Calculated properties

tetragonal scheelite BiVO4, initial structure: C2/c; PBE; energy difference ΔE with respect to the I41/a phase: 0.000 meV atom⁻¹